Computed values

- bare rutile GeO2(110): HSE06//r2SCAN+rVV10 (remark: a thin slab's edges, which may be those of its other face) valence band maximum relative to the vacuum level -9.12 eV, conduction band minimum relative to the vacuum level -5.63 eV
- TaN [Fm-3m], (100) surface, 15.4 Å slab, relaxed in the 1×1 cell, cut between atomic planes 2.20 Å apart, with Ta and N outermost on both sides, for the Ta atom 0.40 Å below the outermost atom: r2SCAN (remark: in r2SCAN the structure is unstable, or nearly so, even before it's strained; may depend on the slab's thickness; r2SCAN probably overstates the clean faces' magnetism) outward displacement from the bulk site -0.20 Å, lateral displacement from the bulk site 0.25 Å, Bader charge 1.79 e, shortest Ta-N distance 2.135 Å